DFT-r2SCAN run on K2ReICl5 (I4mm, #107) (remark: doubtful: it includes the strain energy of another functional's geometry) finished: formation energy referenced to the Fm-3m phases of K2ReI6 and K2ReCl6 = 21.84 meV/atom